Q: What does DFT (LDA) give for wurtzite-structure ZnO with 50% of its cation sites occupied by Mg ((0001) layer biaxially strained by -1%, one Zn24Mg24O48 quasirandom cell, no configurational averaging) (remark: the same calculation in r2SCAN+rVV10 missed its lab check)?
A: The ε∞ (E ⊥ c) is 3.67 and the out-of-plane optical dielectric constant (parallel to c) is 3.77.

Q: What does DFT (LDA) give for wurtzite AlN alloyed with Zn and Ti at 16.7% and 16.7% of the cation sites, respectively (0 GPa, Al32Zn8Ti8N48 quasirandom supercell, single configuration) (remark: the same calculation in r2SCAN+rVV10 missed its lab check)?
A: The ε∞ (E ⊥ c) is 5.74 and the out-of-plane optical dielectric constant (parallel to c) is 6.12.

Task: estimate the DFT-PBEsol result for wurtzite-structure GaN with 16.7% of its cation sites occupied by In (0 GPa, Ga40In8N48 quasirandom supercell, single configuration) (remark: the same calculation in r2SCAN+rVV10 missed its lab check).
Answer: ε∞ (E ⊥ c) 6.29 and out-of-plane optical dielectric constant (parallel to c) 6.50

Q: What does r2SCAN+rVV10 give for wurtzite-structure Al0.67Sc0.33N with 16.7% of its cation sites occupied by Y ((0001) layer biaxially strained by +3%, one Al24Sc16Y8N48 quasirandom cell, no configurational averaging) (remark: this method missed its lab check)?
A: The ε∞ (E ⊥ c) is 5.49 and the out-of-plane optical dielectric constant (parallel to c) is 5.82.

Task: estimate the DFT (r2SCAN) result for wurtzite ZnO with Li on 25% of the cation sites and Al on 25% of the cation sites (stress-free, one quasi-random Zn24Li12Al12O48 cell) (remark: the same calculation in r2SCAN+rVV10 missed its lab check).
Answer: ε∞ (E ⊥ c) 3.42 and out-of-plane optical dielectric constant (parallel to c) 3.48

Task: estimate the DFT (r2SCAN) result for wz-Zn0.67Mg0.33O with Zr and compensating vacancies on 4.17% and 4.17% of the cation lattice sites, respectively (0 GPa, Zn28Mg16Zr2O48 quasirandom supercell, single configuration) (remark: the same calculation in r2SCAN+rVV10 missed its lab check).
Answer: ε∞ (E ⊥ c) 3.57 and out-of-plane optical dielectric constant (parallel to c) 3.66

Task: estimate the hybrid DFT (HSE06) result for wurtzite Al0.75Sc0.25N with C on 4.17% of the anion sites and O on 4.17% of the anion sites (stress-free, one quasi-random Al36Sc12C2N44O2 cell) (remark: the same calculation in r2SCAN+rVV10 missed its lab check).
Answer: ε∞ (E ⊥ c) 4.64 and out-of-plane optical dielectric constant (parallel to c) 4.97

Q: What does DFT (LDA) give for wurtzite AlN alloyed with Zn and Ta at 16.7% and 8.33% of the cation sites, respectively (0 GPa, Al36Zn8Ta4N48 quasirandom supercell, single configuration) (remark: the same calculation in r2SCAN+rVV10 missed its lab check)?
A: The ε∞ (E ⊥ c) is 5.20 and the out-of-plane optical dielectric constant (parallel to c) is 5.53.

Task: estimate the DFT (LDA) result for wurtzite-structure AlN with 16.7% of its cation sites occupied by Er (0 GPa, Al40Er8N48 quasirandom supercell, single configuration) (remark: the same calculation in r2SCAN+rVV10 missed its lab check).
Answer: ε∞ (E ⊥ c) 5.04 and out-of-plane optical dielectric constant (parallel to c) 5.21

Q: What does hybrid DFT (HSE06) give for wurtzite ZnO with Mg on 58.3% of the cation sites (stress-free, one quasi-random Mg28Zn20O48 cell) (remark: the same calculation in r2SCAN+rVV10 missed its lab check)?
A: The ε∞ (E ⊥ c) is 3.09 and the out-of-plane optical dielectric constant (parallel to c) is 3.14.

Q: What does DFT (LDA) give for wurtzite-structure Al0.75Sc0.25N with 8.33% of its cation sites occupied by B ((0001) layer biaxially strained by -2%, one Al32Sc12B4N48 quasirandom cell, no configurational averaging) (remark: the same calculation in r2SCAN+rVV10 missed its lab check)?
A: The ε∞ (E ⊥ c) is 5.30 and the out-of-plane optical dielectric constant (parallel to c) is 5.51.

Q: What does DFT (LDA) give for wurtzite AlN with Sc on 16.7% of the cation sites ((0001) film at +2% biaxial strain, one quasi-random Al40Sc8N48 cell) (remark: the same calculation in r2SCAN+rVV10 missed its lab check)?
A: The ε∞ (E ⊥ c) is 4.96 and the out-of-plane optical dielectric constant (parallel to c) is 5.23.